DFT results

compound, space group, system, functional, remark, diffusion activation energy at constant vacancy concentration [eV]
RhAl (rhodium aluminide), Pm-3m, "vacancy-mediated zinc diffusion, on the Rh sublattice, in a pair with one Rh vacancy", DFT-r2SCAN, this method missed its lab check; an upper bound, 3.46
ScAl, Pm-3m, "Mn migration by the vacancy mechanism, on Al's site, paired with a vacancy of Al", DFT-r2SCAN, "this method missed its lab check; the whole cell distorts, so it may depend on the cell's size; an upper bound", 2.78
NbSi2, P6222, "Zr migration by the vacancy mechanism, on Nb's site, paired with a vacancy of Nb", optB86b-vdW on r2SCAN geometries, the same calculation in r2SCAN missed its lab check; an upper bound, 4.59
ZrSi2, Cmcm, "Ca migration by the vacancy mechanism, on Si's site, paired with a vacancy of Si, axes c < a < b", optB86b-vdW on r2SCAN geometries, the same calculation in r2SCAN missed its lab check, 0.66